Calculated properties

- Mn3FeCo4 (space group P4/mmm), (102) surface: r2SCAN meta-GGA work function φ 4.10 eV
- Ca2PbZrO6 (space group P-1): r²SCAN, quasi-harmonic to first order direction-averaged linear expansion coefficient αL(300 K) computed with the r2SCAN functional 7.8 10⁻⁶/K, average linear thermal expansion coefficient from 300 to 1000 K calculated with r2SCAN 9.1 10⁻⁶/K, Grüneisen γ (300 K, r²SCAN) 1.17, constant-volume thermal pressure coefficient at 300 K from the r2SCAN functional 2.79 MPa/K
- CuBe2AlS4 (space group Pmn21), Ni on Cu's site: r²SCAN, against HSE06's band edges EC − ED 2.99 eV, acceptor ionization energy ΔEA from the valence band edge 2.50 eV, ionisation energy of the defect's deepest level with respect to the closer band edge 1.47 eV, photon energy at the acceptor emission maximum 2.25 eV, classical capture barrier height in the configuration coordinate diagram 5.08 eV
- LiSr5GdMg5O12 (space group P-1): r2SCAN meta-GGA ΔHf -2.91 eV per atom